Formula, Space group, Case, Theory, Remark, Surface energy [J/m²]
orthorhombic NbAgRb2S4, Fddd, "(010) face, 16.9 Å film", HSE06, -, 0.20
orthorhombic europium dihydride (EuH2), Pnma, "(010) face, 5.4 Å film", PBEsol+U+SOC, doubtful: it includes the strain energy of another functional's geometry, 0.71
orthorhombic Al3Ga2P4As, Imm2, "(010) face, 7.8 Å film", rSCAN, doubtful: it includes the strain energy of another functional's geometry, 0.93
orthorhombic TiZrAs2Te2, Imm2, "(100) face, 5.4 Å film", SevenNet-l3i5 (machine-learned potential), -, 0.79
rhombohedral Pd6Ba2GeAs, R-3m, "(11-20) face, 6.7 Å film", PBEsol, -, 0.96
monoclinic Nb2Ba2O7, C2/m, "(110) face, 6.2 Å film", HSE06, -, 0.44
tetragonal Zn2CuTa, P4/mmm, "(110) face, 3.9 Å film", PBEsol, -, 1.83
trigonal AlBNP, P3m1, "(11-20) face, 7.9 Å film", r²SCAN, -, 1.41
Sc2GaAlN4, C2/m, "(010) surface, 6.1 Å film", HSE06, -, 2.35
rhombohedral TaCaN2, R-3m, "(10-10) face, 9.1 Å film", PET-MAD-S 1.6 (machine-learned potential), -, 2.19
ZrTiGe2O8, Cmm2, "(100) surface, 9.6 Å film", r²SCAN, -, 1.13
orthorhombic SnPb4S4Se, Imm2, "(010) face, 8.9 Å film", HSE06, -, 0.20
hexagonal InNi2Mg, P63/mmc, "(10-10) face, 3.7 Å film", HSE06, doubtful: it includes the strain energy of another functional's geometry, 1.60
tetragonal Zn2Pd2Zr, P4/mbm, "(100) face, 11.0 Å film", MACE-MPA-0 (machine-learned potential), -, 1.43
KSnH, P21/m, "(010) surface, 11.4 Å film", r2SCAN+SOC, doubtful: it includes the strain energy of another functional's geometry, 0.44
monoclinic GaInAu3Sb, P21/m, "(001) face, 8.1 Å film", r²SCAN, -, 0.57